First-principles data

## CeIrSi (P213, #198)
r2SCAN results
r.m.s. velocity on the Fermi surface: 2.19 10⁵ m/s
plasma frequency ω_p along a: 1.75 eV
ħω_p,b: 1.75 eV
intraband plasma frequency for c-axis polarisation: 1.75 eV

## Y2Rh2In (P4/mbm), (201) surface, slab: large
r2SCAN results
DFT-r2SCAN adsorption energy of atomic oxygen: -1.838 eV

## GaKTe2 (I-42d, #122)
r2SCAN results
calculated E_g: 1.82 eV

## Ba7O16RbSr8 (C2/m, #12), (10-14) facet
r2SCAN results
γ_surf: 0.47 J/m²

## RuRh2 (I4/mmm), (101) surface
r2SCAN results
γ_surf: 2.80 J/m²

## AsSZr (P4/nmm, #129)
r²SCAN+rVV10 results
shear modulus: 44 GPa
Young's modulus E: 119 GPa

## GaGe3La2Pd4 (P-4m2, #115)
r2SCAN results
formation enthalpy: -0.90 eV per atom

## YMg3Ni (Cmcm)
r²SCAN+rVV10 results
formation enthalpy: -0.17 eV per atom

## Cd5OS4 (I-4m2, #119)
DD-r²SCANH with spin-orbit coupling results
calculated E_g: 2.23 eV

## HfZr2Al4C6 (R-3m)
r2SCAN results
shear modulus: 146 GPa
Young's modulus E: 352 GPa

## ordered GaSb0.5P0.5 (I-42d, #122)
evGW0 from r²SCAN results
minimum direct band gap (evGW0): 1.68 eV

## KPd3Te4 (Fmm2, #42)
r²SCAN+rVV10 results
volumetric mass density: 6.16 g/cm3
energy relative to competing phases: 82 meV per atom
atomisation energy per atom: 3.49 eV per atom
density of states at the Fermi energy: 0.50 per eV per atom